Computed values

Crystal & Symmetry & System & Method & Remark & Result \\
\hline
reaction Ni(CH3CH(CH2)CH3)Cl* → Ni(CH3C(CH2)CH3)Cl* + H* on Al-terminated NiAl(100) & - & - & r²SCAN+rVV10//rev-vdW-DF2 & the same calculation in rev-vdW-DF2 missed its lab check; the barrier may be too low, as DFT didn't follow the whole path & E$_{TS}$ − E$_{IS}$, with the adsorbed reactant as initial state 0.24 eV \\
a-SiO$_{2}$ with 4.1 OH/nm² & - & reaction O-H* + O-Co(iPr-amd)* → (O)2Co* + HiPr-amd (later ligand exchange; following O-H* + Co(iPr-amd)2 → O-Co(iPr-amd)* + HiPr-amd; the grafted Co is bonded to one O of the surface; iPr-amd = N,N'-diisopropylacetamidinato), 1.45 nm² surface cell & transition-state theory on RPBE//r²SCAN+rVV10 & r2SCAN+rVV10 missed its lab check on barriers; a spin crossing wasn't calculated; may be largely strain; one patch of a glass that a learned potential made; the products lie above the transition state; the reference surface isn't in its lowest form & log10 of the rate coefficient in s⁻¹ for crossing the barrier from the path's starting point at 100 °C 11.9; log10 of the rate coefficient in s⁻¹ for crossing the barrier from the path's starting point at 200 °C 12.0; log10 of the rate coefficient in s⁻¹ for crossing the barrier from the path's starting point at 300 °C 12.1; log10 of the rate coefficient in s⁻¹ for crossing the barrier from the path's starting point at 400 °C 12.1 \\
surface reaction SiH$_{3}$Cl* → SiH$_{3}$* + Cl* over CoSi(100) (Co/Si termination) at an acac coverage of 2.6 per nm² & - & 1.56 nm² cell, acac: acetylacetonate & RPBE//rev-vdW-DF2 & the barrier may be too high, as the path starts above the reactants' lowest state; the reactant is unbound in this method, so this means little & E$_{TS}$ − E$_{IS}$, with the adsorbed reactant as initial state 0.98 eV \\
cubic Rh (elemental rhodium) & No. 225 & Ru solute atom at the (111) surface, close-packed B step (triangular riser) of the non-reconstructed (332) vicinal face, 12.3 Å terrace width, Ru line density 1 per 8.0 Å of step, reference state: Ru dopant in a topmost-layer Rh site midway across the terrace & PBEsol & not checked against measurements & substitutional site energy at a step-edge Rh position 0.12 eV; site energy E$_{site}$ of an impurity substituting for an outermost-layer Rh atom at the bottom of the step -0.24 eV; site energy as a step-attached adatom (extra Rh atom referenced to the bulk) 0.96 eV; E$_{site}$ (solute adatom on the terrace, μ_Rh = E$_{bulk}$ per atom) 1.99 eV \\